Simulation summary

Ir3PtAl4 intermetallic (space group P4/mmm), neutral interstitial hydrogen (H_i), vs. pure elements, 32 atoms/cell / DFT (r2SCAN) / energy of formation: 1.42 eV